Computed values

formula  space group  case  functional  result  measured
GaAlIn2N4  Pmm2  -  PBE+D3(BJ)  density 6.140 g/cm³; mean nearest-neighbour distance 2.044 Å; cell parameter a 3.562 Å; b lattice parameter 4.701 Å; c-axis length 6.175 Å; average distance from the In site to its 3 nearest neighbors 2.058 Å  -
Pt4S3Se3Te2  P3m1  -  PBE+D3(BJ)  density 9.341 g/cm³; mean nearest-neighbour distance 2.547 Å; cell parameter a 3.584 Å; c-axis length 21.87 Å; average distance from the Pt site to its 6 nearest neighbors 2.562 Å  -
NbWO5  Amm2  -  DFT-PBEsol  density 6.306 g/cm³; mean nearest-neighbour distance 1.911 Å; cell parameter a 3.822 Å; b lattice parameter 3.793 Å; c-axis length 12.96 Å; average distance from the Nb site to its 5 nearest neighbors 1.943 Å  -
Zn3P2  Ia-3  under biaxial strain of +3% in the (001) plane  DFT-PBE  density 4.428 g/cm³; mean nearest-neighbour distance 2.396 Å; shortest Zn–neighbor distance in the first coordination shell 2.375 Å; first-shell Zn bond distance (max.) 2.782 Å; (001) out-of-plane strain -3.036 %  unstrained Zn3P2 (P42/nmc): density 4.54 g/cm³ (300 K, X-ray)